Simulation summary

According to PBE, O replacing N (next to 3 Ge) in Ge3Si3N8 [P-6, No. 174] (sublattice concentration 1/16) has a lattice constant a of 7.954 Å, a lattice constant c of 3.019 Å, a doped-site bond distance d_avg, averaged over the 3 nearest neighbours of 1.945 Å and a volumetric strain based on volume per atom of 1.878 %.

At the HSE06@PBE level, MgZn3S3Se [Amm2, No. 38] shows a calculated band gap of 2.87 eV.